| compound | space group | case | theory | remark | result |
|---|---|---|---|---|---|
| wurtzite BeO | P63mc | Hf migration by the interstitial mechanism, path: the lowest for long-range travel within one plane, charge +2 | GGA-PBEsol | not checked against measurements | E_mig 2.09 eV |
| OH-terminated amorphous SiO2 (4.1 OH nm⁻²) | - | reaction O-H* + O-SnMe(NMe2)2* → (O)2SnMe(NMe2)* + HNMe2 (later ligand exchange; following O-H* + SnMe(NMe2)3 → O-SnMe(NMe2)2* + HNMe2; the grafted Sn is bonded to one O of the surface), 1.45 nm² supercell | r²SCAN+rVV10 | one patch of a glass that a learned potential made | highest occupied level of the slab relative to the vacuum level before the reaction -5.19 eV; energy of the slab's lowest unoccupied state relative to the vacuum level before reaction -1.33 eV; out-of-plane dipole moment change per cell from the starting surface to the transition state (outward positive) 0.19 e Å |
| SiBr2(NH2)2 + NH3 → SiBr(NH2)3 + HBr (gas-phase protonolysis) | - | - | transition-state theory with Eckart tunneling on ωB97M-V//ωB97X-D3(BJ) | this method missed its lab check on rates; a lower saddle may exist | log10 of the high-pressure-limit rate constant (cm³ molecule⁻¹ s⁻¹) at 100 °C -14.3; log10 of the high-pressure-limit rate constant (cm³ molecule⁻¹ s⁻¹) at 200 °C -14.2; log10 of the high-pressure-limit rate constant (cm³ molecule⁻¹ s⁻¹) at 300 °C -14.2; log10 of the high-pressure-limit rate constant (cm³ molecule⁻¹ s⁻¹) at 400 °C -14.1 |
| SiMe3(OMe) adsorbed on bare monoclinic ZrO2(-111) | - | coverage 0.75 per nm², intact | RPA@PBEsol//r²SCAN+rVV10 | not checked against measurements; at best metastable, as a reacted form is lower in r2SCAN+rVV10 | binding energy to the surface (negative if bound) -1.09 eV |
| lone Na adatom on the Ru(0001)-(1×1)-H surface with H at the fcc sites | - | - | r²SCAN+rVV10 | this method missed its lab check on barriers | Ea for hopping along the fast-diffusion direction 0.111 eV |
| La2Si2O7 (amorphous) | - | reaction Si-O + HF → Si-F + H-O of one molecule with one Si-O bond, for one representative 1.66 Å Si–O bond, attacked Si coordinated by 4 O, leaving O by 2 Si, Si–O–Si angle 118° | transition-state theory on r²SCAN+rVV10 | not checked against measurements; a learned potential made the glass; other bonds change too; the search is unsure in glasses with a metal; the highest of 2 saddles; rough, as the saddle's unstable mode wasn't resolved; the attacked bond doesn't fully break; no tunnelling or back reaction | log10 of the number of reactions per bond per second at 400 °C when equilibrated with the gas at 1 bar 0.8; log10 of the number of reactions per bond per second at 900 °C when equilibrated with the gas at 1 bar 2.8 |
| the reaction Al(C2H5)3* + RuCl2(CO)3* → Al(C2H5)3Cl* + RuCl(CO)3* on Al/Ru-terminated RuAl(110) | - | - | harmonic transition-state theory on optB88-vdW//rev-vdW-DF2 | the same calculation in rev-vdW-DF2 missed its lab check on barriers; the barrier may be too low, as DFT didn't follow the whole path | log₁₀(k1/s⁻¹), forward step, per site with θ = 1 for each adsorbed reactant, T = 200 °C 2.5; log₁₀(k1/s⁻¹), forward step, per site with θ = 1 for each adsorbed reactant, T = 300 °C 4.3; log₁₀(k1/s⁻¹), forward step, per site with θ = 1 for each adsorbed reactant, T = 400 °C 5.5 |
| Si | P63/mmc | cleavage on the (0001) plane, hexagonal-diamond structure, cut between atomic planes 2.37 Å apart | r²SCAN | not checked against measurements; may depend on the slab's thickness | relaxed work of separation W_sep in the 1×1 surface cell (both surfaces combined) 3.21 J/m² |
| Ge | Fd-3m | Na interstitial at the perfect screw dislocation, Burgers vector 1/2⟨110⟩, line along ⟨110⟩, core structure: glide set, reconstructed with a double period, one defect per 16.1 Å of line | r²SCAN | - | nearest-neighbor distance of Na in bulk, q = +1 2.61 angstrom; Löwdin partial charge of Na in the bulk for the +1 charge state 0.76 e |
| Si monovacancy in the vicinity of the Si0.5Ge0.5(001)/SiO2 interface with Si0.5Ge0.5 biaxially strained to the Si lattice parameter | - | 7.9 Å from interface 1 on the Si0.5Ge0.5 side, at a site with 2 Ge and 2 Si nearest neighbours | TASK | one site in one model; the same calculation in HSE06 missed its lab check | energy of the 0/-1 transition level relative to the valence-band edge of Si0.5Ge0.5 0.16 eV; energy of the -1/-2 transition level relative to the valence-band edge of Si0.5Ge0.5 0.37 eV |
| slab model of the orthorhombic Pca21 ZrO2 (100) surface (free-standing, 6 cation layers) | - | polar axis along c, 1×2 cell, no passivation, 2 Zr replaced by Sm with 1 vacant O site(s) per 51 Å² cell, dopants in the middle layers | PBEsol on r²SCAN+rVV10 geometries | not checked against measurements; the doped film is only metastable; includes a rearrangement of a face | samarium dissolution energy (bixbyite Sm2O3 in, monoclinic ZrO2 out) 0.625 eV per Sm; absolute change on doping in the vacuum-level difference between the two faces 0.33 eV |
| a single Pt adatom on Ta(110) under 3% of biaxial tension | - | - | r²SCAN+rVV10 | not checked against measurements; the program warned about an electronic state | Ea for hopping along the fast-diffusion direction 0.700 eV |
| near-interfacial V_O center in the Al2O3 (amorphous)/β-Ga2O3(-201) stack | - | 1.0 angstroms inside the Al2O3 (amorphous) from interface 2 | r²SCAN | one site in one model; one charge is only metastable; a lower structure may be missing; the same calculation in HSE06 missed its lab check | (+2/+1) trap energy level above the β-Ga2O3 valence band (ET − EV) 4.06 eV; (+2/0) trap energy level above the β-Ga2O3 valence band (ET − EV) 3.65 eV |
| α-Al2O3 | R-3c | La on Al's site, in its lowest form at each charge | HSE | not checked against measurements | defect relaxation volume in charge state +2 at EF = E_VBM 20.1 Å3; trace of the relaxation volume tensor for q = +2, EF at the CBM 36.5 Å3 |
| (CH3)2NNH2 adsorbed on Mo(110) already carrying 4.5 N(CH3)2 adsorbates per square nanometre | - | surface cell area 1.12 nm² | r²SCAN+rVV10//rev-vdW-DF2 | the same calculation in rev-vdW-DF2 missed its lab check on clean surfaces; the layer rearranges into a higher form than its reference, and a lower one may exist | ΔE_ads (negative for stable adsorption) -0.59 eV; adsorption energy difference from the bare surface (positive if weaker) 1.39 eV |
| β-Si3N4(0001) surface terminated with 6.0 NH2 and 6.0 NH per nm² | - | band of the symmetric Si-N stretch of N bonded to Hf and two Si (mixed with the Si-N stretch of NH bonded to Hf and Si; one mode per cell) at the reacting site after the step N-H* + N-Hf(NH2)3* → (N)2Hf(NH2)2* + NH3 (earlier: HfCl4 binds at N-H and loses Cl as HCl, then NH3 replaces the grafted group's Cl with NH2, releasing HCl (three times)), cell area 1.5 nm² | r²SCAN+rVV10 | not checked against measurements; the product may have lower forms | IR band intensity per simulation cell (electric field along the surface normal) 6.2 km/mol |